* reaction Ir(C2H4)2(Cp)* → Ir(C2H4)2* + (Cp)* on Ir(111) precovered with 7.4 O per nm², 1.61 nm² cell: RPBE//rev-vdW-DF2 (remark: the barrier may be far too high, as the path may not begin at the reactant's lowest pose; DFT didn't follow the whole path; the reactant is unbound in this method, so this means little) intrinsic activation energy of the surface step, from the adsorbed reactant 1.63 eV
* decomposition Mo((CH3)3CN)2(N(CH3)2)2(a) → Mo(CH3C(CH2)(CH3)N)((CH3)3CN)(N(CH3)2)2(a) + H(a) on pre-covered Mo(321), 9.0 NH nm⁻², 1.67 nm² cell: r2SCAN+rVV10//rev-vdW-DF2 (remark: the same calculation in rev-vdW-DF2 missed its lab check on clean surfaces' barriers; the layer rearranges into a higher form than its reference, and a lower one may exist; it may split as it lands; the barrier may be far too high, as the path may not begin at the reactant's lowest pose; the search may have missed a lower arrangement of the layer) intrinsic activation energy of the surface step, from the adsorbed reactant 2.36 eV
* (CH3)3CNH2(ads) → CH3C(CH2)(CH3)NH2(ads) + H(ads) on Ru(0001) with 1.3 nm⁻² of preadsorbed hexafluoroacetylacetonate, 1.59 nm² cell, hfac: hexafluoroacetylacetonate: optB88-vdW//rev-vdW-DF2 (remark: the same calculation in rev-vdW-DF2 missed its lab check on clean surfaces' barriers) intrinsic activation energy of the surface step, from the adsorbed reactant 0.62 eV
* reaction SiCl2N(C(CH3)(NCH(CH3)2))(CH(CH3)2)* → iPr-amd* + SiCl2* on Ni/Si-terminated NiSi(010) (axes b < a < c), iPr-amd: N,N'-diisopropylacetamidinate: rev-vdW-DF2 (remark: this method missed its lab check; the surface itself rearranges) intrinsic activation energy of the surface step, from the adsorbed reactant 0.52 eV
* CH3CHCHC* → CH2CHCHC* + H*, Al/Cu-terminated θ-CuAl2(101): optB88-vdW//rev-vdW-DF2 (remark: the same calculation in rev-vdW-DF2 missed its lab check) intrinsic activation energy of the surface step, from the adsorbed reactant 1.31 eV
* CH3OH* → CH3* + OH* step on acac-precovered Rh(111) (1.3 acac nm⁻²), 1.57 nm² cell, acac: acetylacetonate: RPBE//rev-vdW-DF2 intrinsic activation energy of the surface step, from the adsorbed reactant 2.09 eV, reverse barrier height, E_b,rev, from products at infinite separation on the surface 1.84 eV, E_TS − E(gas-phase reactant) 2.02 eV
* reaction Ru(acac)2(CO)2* → Ru(acac)2(CO)* + CO* on Al-terminated RuAl(100) precovered with 1.9 acac per nm², 1.61 nm² cell, acac: acetylacetonate: rev-vdW-DF2 (remark: this method missed its lab check on clean surfaces' barriers; an adsorbed state may be short-lived) intrinsic activation energy of the surface step, from the adsorbed reactant 1.23 eV
* surface reaction CH3CH(CH3)O_ads → CH3CHCH3_ads + O_ads on TiN(100), N/Ti termination: optB88-vdW//rev-vdW-DF2 (remark: the same calculation in rev-vdW-DF2 missed its lab check) intrinsic activation energy of the surface step, from the adsorbed reactant 1.70 eV
* the reaction Rh(PF3)2* → Rh(PF3)* + PF3* on Si-terminated MnP-type RhSi(011) (axes b < a < c) precovered with 12.6 Si per nm², 1.58 nm² cell: rev-vdW-DF2 (remark: this method missed its lab check on clean surfaces' barriers; the barrier may be too high, as the path starts above the reactants' lowest state; the search may have missed a lower arrangement of the layer) intrinsic activation energy of the surface step, from the adsorbed reactant 0.60 eV, reverse barrier height, E_b,rev, from products at infinite separation on the surface 0.69 eV, difference in gas-referenced transition-state energy between the covered and clean surfaces (covered − clean) -0.60 eV
* the reaction SiH3N(CH3)2* → SiH2N(CH3)2* + H* on Co/Si-terminated CoSi(100) precovered with 8.5 Cl per nm², 1.17 nm² cell: RPBE//rev-vdW-DF2 (remark: the surface itself rearranges; the layer rearranges into a higher form than its reference, and a lower one may exist; the reactant is unbound in this method, so this means little) intrinsic activation energy of the surface step, from the adsorbed reactant 1.63 eV
* reaction SiH3CH3* → CH3* + SiH3* on Si-terminated tetragonal MoSi2(112) precovered with 16.9 Si per nm², 1.24 nm² cell: optB88-vdW//rev-vdW-DF2 (remark: the same calculation in rev-vdW-DF2 missed its lab check on clean surfaces' barriers; the surface itself rearranges; the layer rearranges into a lower form than its reference; the layer has a lower arrangement that the search missed; counts from the reactant's rearranged layer; the top may be too high, as its layer is in a higher form than the reactant's) intrinsic activation energy of the surface step, from the adsorbed reactant 1.57 eV
* cyclo[CH(SiCl2)CHCHCHCH](ads) → cyclo[CH(SiCl)CHCHCHCH](ads) + Cl(ads) on Si/Ti-terminated TiSi2(131) (C54 structure, axes a < b < c): rev-vdW-DF2 (remark: this method missed its lab check; the saddle has no imaginary mode on a rigid slab; the barrier may be too low, as DFT didn't follow the whole path) intrinsic activation energy of the surface step, from the adsorbed reactant 0.13 eV